DFT results

| formula | space group | case | theory | remark | Eg at σ_max(r2SCAN) [eV] |
|---|---|---|---|---|---|
| GaSb | F-43m | constant hydrostatic P = −2 GPa, (111)[11-2] shear, other σij relaxed, stress and strain referenced to the state under P alone | HSE06 on r2SCAN geometries | on a coarse k-mesh that may miss the band edges | 0.00 |